Simulation summary

| compound | system | functional | remark | minimum N–Ta bond length [Å] | longest N-Ta bond distance [Å] | r(N_surf–Hf_ads) [Å] |
|---|---|---|---|---|---|---|
| θ-TaN(0001), with a full layer of NH in the places of the next N | surface N atom (bonded to 3 Ta, and to Hf of the adsorbate; level with the adsorbate-free surface's top heavy atom) beside the adsorbed product of the step N-H* + HfCl4 → N-HfCl3* + HCl, coverage 1.12 × 10¹⁴ cm⁻² | r²SCAN+rVV10 | an idealized termination; the product may have lower forms | 2.05 | 2.10 | 2.08 |